First-principles data

B2 IrAl, 10 GPa by GGA-PBEsol (remark: doubtful) → density of states within about 0.2 eV of the Fermi level 0.237 states/eV per atom
TiAl (P2/m) by SCAN → density of states within about 0.2 eV of the Fermi level 0.654 states/eV per atom
LuCdGe (P63mc) by GGA-PBE → density of states within about 0.2 eV of the Fermi level 0.341 states/eV per atom
AgCuAl (P3m1) by WC → density of states within about 0.2 eV of the Fermi level 0.304 states/eV per atom, mean Fermi velocity 9.226 10⁵ m/s
B1 scandium monosulphide, biaxially strained by +2% in the (111) plane by GGA-PBEsol → density of states within about 0.2 eV of the Fermi level 0.508 states/eV per atom, mean Fermi velocity 7.379 10⁵ m/s, Drude plasma energy (mean over directions) 6.599 eV, Drude plasma energy (in the basal plane) 6.573 eV, Drude plasma energy (along c) 6.651 eV, resistivity times mean free path, ρλ (mean over directions) 8.843 10⁻¹⁶ Ω m²
TiTaCu$_{2}$ (P$\bar{6}$m2) by r²SCAN → density of states within about 0.2 eV of the Fermi level 0.959 states/eV per atom, mean Fermi velocity 2.809 10⁵ m/s, Drude plasma energy (mean over directions) 4.523 eV, Drude plasma energy (in the basal plane) 4.361 eV, Drude plasma energy (along c) 4.830 eV, resistivity times mean free path, ρλ (mean over directions) 9.258 10⁻¹⁶ Ω m²
rock-salt zirconium(IV) carbide, 1.5 GPa by r²SCAN → density of states within about 0.2 eV of the Fermi level 0.133 states/eV per atom
hexagonal molybdenum monophosphide by WC → density of states within about 0.2 eV of the Fermi level 0.388 states/eV per atom, mean Fermi velocity 6.254 10⁵ m/s